Simulation summary

monoclinic Ba2Zr6O13 (C2/m), neutral Ba on the Zr site (BaZr) (site 2 of 3), 42-atom cell, from the pure elements
functional: PET-MAD-S 1.6 (machine-learned potential)
formation energy: -1.88 eV

hexagonal Mg6RhBi2 (P-62m), (10-10) face, 7.0 Å film
functional: DFT-HSE06
calculated band gap: 0.00 eV

Sc2FeS4 (I41/amd), neutral Li interstitial, 28-atom cell, from the pure elements
functional: DFT-PBEsol
formation energy: -1.97 eV

PbCaTe2 (P4/mmm)
functional: DFT-HSE06
volume: 33.7 Å³ per atom

tetragonal Zn6S2Se3Te (P-4m2), neutral Zn vacancy (VZn) (site 2 of 3), 24-atom cell, from the pure elements
functional: DFT-HSE06
remark: doubtful: it includes the strain energy of another functional's geometry
formation energy: 2.44 eV

Ta4VMo, (110) film, about 9 Å thick, with Nb for the outermost V
functional: DFT-PBEsol
calculated band gap: 0.00 eV

hexagonal Sc2ZrAl6 (P6/mmm), neutral Al on the Zr site (AlZr), 54-atom cell, from the pure elements
functional: MS-B86bl
remark: doubtful: it includes the strain energy of another functional's geometry
formation energy: 1.51 eV

chalcopyrite CuBSe2 (I-42d), Al-for-Cu substitution (AlCu), 1 in 10
functional: DFT (LDA)
remark: doubtful: the moment doesn't fit the electron count, so bands are partly filled on this k-mesh
net spin moment of the cell: 0.667 μB
largest spin moment on one atom: 0.277 μB

monoclinic BaGdCl5 (C2/c), neutral interstitial Gd (Gd_i), 28-atom cell
functional: DFT-PBEsol
net spin moment of the cell: 34 μB
largest spin moment on one atom: 6.800 μB

CrMnCoSi (F-43m), (110) surface, 4.0 Å film
functional: WC
remark: doubtful: the run may have ended in a false, metastable or unconverged electronic or spin state
work function: 4.57 eV

tetragonal Nb2Al (I4/mcm), neutral Nb vacancy (VNb), 24-atom cell
functional: WC
density of states within about 0.4 eV of the Fermi level: 0.784 states/eV per atom

rhombohedral HgSnBi2 (R-3m), (11-20) face, 6.6 Å film
functional: rev-vdW-DF2
remark: doubtful
density of states within about 0.2 eV of the Fermi level: 0.513 states/eV per atom

rhombohedral Mg3Rh3In (R-3m)
functional: DFT (LDA)
remark: doubtful: it includes the strain energy of another functional's geometry
formation energy: -0.46 eV per atom

tetragonal aluminium monoxycarbide (I-42d)
functional: DFT-r2SCAN
calculated band gap: 2.30 eV

rhombohedral La8P3NS3 (R-3m), Te-for-P substitution (TeP), 1 in 6
functional: DFT-PBEsol
density of states within about 0.4 eV of the Fermi level: 0.615 states/eV per atom

orthorhombic CaPtAl (Pbcm)
functional: MACE-MPA-0 (machine-learned potential)
formation energy: -0.95 eV per atom